Calculated properties

At the PBEsol on r2SCAN+rVV10 geometries level, a free-standing (101) slab of polar orthorhombic (Pca21) HfO2 with 8 cation layers (1 N on O sites at the positive face and as many added H⁺ at the negative face per 36 Å² cell, polar c axis) (remark: not checked against measurements) shows a surface energy (mean of both faces, relative to the crystal and free NH3 and H2O at 0 K) of 1.9 J/m2, an energy relative to the bulk monoclinic (P21/c) phase and free NH3 and H2O at 0 K of 612.2 meV per cation, an energy of the crystal that it was cut from relative to the bulk monoclinic (P21/c) phase of 60.0 meV per cation and an energy change from the bare film (per pair of charges put on the faces, taking up NH3 and giving off H2O, negative if favorable) of -0.115 eV.
According to LDA on r2SCAN+rVV10 geometries, a freestanding (-111)-oriented monoclinic Hf0.5Zr0.5O2 (P21/c) thin film with a thickness of 5 cation layers (Hf/Zr alternating plane by plane, coverage of 4 added O (as peroxide) per 44 Å² on each face) (remark: not checked against measurements) has a surface energy (mean of both faces, relative to the crystal and free O2 at 0 K) of 1.6 J/m2, an energy relative to the bulk monoclinic (P21/c) phase and free O2 at 0 K of 443.3 meV per cation, an energy change from the bare film (per O added as a peroxide, taking up O2, negative if favorable) of 0.188 eV and a magnitude of the difference between its faces' vacuum levels of 0.01 eV.
At the LDA on r2SCAN+rVV10 geometries level, a free-standing (111) slab of polar orthorhombic (Pca21) ZrO2 with 5 cation layers (P along [001], double-sided H2O adsorption (2 per face) with 1 H⁺ removed at P+ and re-adsorbed at P−, all per 46 Å² cell) (remark: not checked against measurements) shows a surface energy (mean of both faces, relative to the crystal and free H2O at 0 K) of 0.2 J/m2, an energy relative to the bulk monoclinic (P21/c) phase and free H2O at 0 K of 107.4 meV per cation, an energy of the crystal that it was cut from relative to the bulk monoclinic (P21/c) phase of 40.1 meV per cation and an energy change from the bare film (per cell, taking up H2O, negative if favorable) of -7.415 eV.